Simulation summary

| compound | space group | theory | ΔE relative to Fd-3m [meV per atom] |
|---|---|---|---|
| fluorite-type SnO2 | Fm-3m | RPA@r2SCAN | 6.69 |
| alpha-cristobalite SiO2 | P41212 | r2SCAN | -13.65 |